Q: What does PET-OMat-S (machine-learned potential) give for Ag2HgSnTe4 in I-42m?
A: The E_f is -0.17 eV atom⁻¹.

Q: What does LDA give for potassium gold sulfide (KAuS) in Cmcm, #63?
A: The E_f is -0.78 eV atom⁻¹.

Q: What does SCAN+rVV10 give for Ti6PtPd intermetallic in Pm-3, #200?
A: The E_f is -0.66 eV atom⁻¹.

Task: estimate the HSE06 result for Ti3Al5 in Fmm2.
Answer: E_f -0.22 eV atom⁻¹

Q: What does SOGGA11 give for In2Ni4Ir2BC in I4/mmm, #139?
A: The E_f is -0.13 eV atom⁻¹.

Q: What does r²SCAN+rVV10 give for Ni3V2O8 in Cmce?
A: The E_f is -2.01 eV atom⁻¹.

Q: What does r²SCAN+rVV10 give for Sr4GeTeI2 in P2/m, #10 (remark: doubtful: it includes the strain energy of another functional's geometry)?
A: The E_f is -1.61 eV atom⁻¹.

Q: What does PET-MAD-S 1.6 (machine-learned potential) give for RbTaAs2 in I-42d?
A: The E_f is -0.35 eV atom⁻¹.

Task: estimate the rVV10 result for FrInTe2 in P63/mmc.
Answer: E_f -0.56 eV atom⁻¹

Q: What does PET-OMat-S (machine-learned potential) give for La4Pd3PtBi4 intermetallic in P-43m, #215?
A: The E_f is -0.98 eV atom⁻¹.

Task: estimate the rVV10 result for I8BrCl3 in P1, #1.
Answer: E_f -0.52 eV atom⁻¹

Task: estimate the HSE06 result for barium strontium hafnium oxide (BaSr2Hf3O9) in P4/mmm, #123.
Answer: E_f -3.43 eV atom⁻¹

Task: estimate the optB86b-vdW result for zinc vanadium oxide (Zn3V2O8) in P-1, #2 (remark: doubtful: it includes the strain energy of another functional's geometry).
Answer: E_f -2.06 eV atom⁻¹

Task: estimate the AM05 result for Ga3Ni3Ir3MgLi2 in Imm2, #44 (remark: doubtful: it includes the strain energy of another functional's geometry).
Answer: E_f -0.36 eV atom⁻¹

Q: What does PET-OMat-S (machine-learned potential) give for Zn2GeSiP4 in I-42m, #121?
A: The E_f is -0.25 eV atom⁻¹.

Task: estimate the r²SCAN result for copper indium gallium sulfide (Cu2InGaS4) in I-4, #82.
Answer: E_f -0.69 eV atom⁻¹